At the DFT (r2SCAN) level, Y2SnSi in Amm2 shows an average net Bader charge per Y atom of 1.53 e, an average net Bader charge per Sn atom of -1.45 e and an average net Bader charge per Si atom of -1.61 e. According to DFT (r2SCAN), NiPS in Pmn21 has a Curie–Weiss θ of 125 K. At the DFT (r2SCAN) level, orthorhombic In₅Sb in Cmmm shows a Sb 5p orbital occupancy per atom of 3.3 and an occupied Sb 5p band centre relative to EF of -2.91 eV. At the DFT (r2SCAN) level, rhombohedral CaScIn₄O₈ in R3m shows an elastic constant C11 of 205 GPa, an elastic constant C12 of 117 GPa, an elastic constant C13 of 103 GPa, an elastic constant C33 of 203 GPa, an elastic constant C44 of 38.2 GPa and an elastic constant C14 of 10.9 GPa.